DFT results

[hybrid DFT (HSE06)] Cu₂HgSiTe₂S₂ [No. 5], V_{Cu} defect: transition level above valence band (0/-1) = 0.02 eV, transition level below conduction band (0/-1) = 0.99 eV
[r2SCAN+rVV10] La₃ZrSb₅(112̄0) [No. 193], Sb-terminated, with 2 La beneath: surface energy = 0.90 J/m2
[DFT (r2SCAN)] Cr₆CN₂ [No. 162], single silicon impurity atom (remark: it replaces Cr): heat of solution at saturation = 1.82 eV, change of volume = 0.4 Å³ per solute atom
[DFT (r2SCAN)] Ta₃Ni₂Si(100) [No. 227], terminated by a half layer of Si, with 2 Ni beneath: surface energy = 2.86 J/m2